With DFT-HSE06, we obtain for the (10-10) surface plane of In3PAs2 (P-3m1, no. 164) (film thickness 3.4 Å) an electron work function of 4.40 eV.

Calculations on In2AlNAs2 (P3m1) with DFT-PBEsol yield an incompressibility of 74 GPa.